Calculated properties

tetragonal WCoCuAl (P4mm, No. 99), +2% uniaxial deformation along [100], cell otherwise fixed | r²SCAN | mean distance to the nearest neighbour 2.479 Å | shortest distance from Cu to its first shell of neighbours 2.490 Å | longest distance from Cu to its first shell of neighbours 2.853 Å